DFT results

crystal & case & method & remark & anharmonic frequency (Morse estimate) [cm-1] \\
\hline
α-cristobalite SiO2(101) with 4.9 NH2 per nm² & band of the free N-H stretch of weakly hydrogen-bonded NH2 bonded to Hf and Si (one mode per cell) at the reacting site after the step N-H* + HfCl4 → N-HfCl3* + HCl, 1.6 nm² cell & r2SCAN+rVV10 & such values missed their lab check in r2SCAN+rVV10; one of several forms of this termination; the product may have lower forms; rough for a hydrogen-bonded group & 3364 \\